| Compound | Symmetry | System | Functional | Result |
|---|---|---|---|---|
| hexagonal chromium tungsten nitride CrWN$_{2}$ | P-6m2 | -1.5% (0001) biaxial strain | DFT-LDA | theoretical band gap 0.0 eV |
| tetragonal Na-La-Bi compound NaLaBi | I4/mmm | - | LAK | density of states within about 0.2 eV of the Fermi level 0.475 states/eV per atom |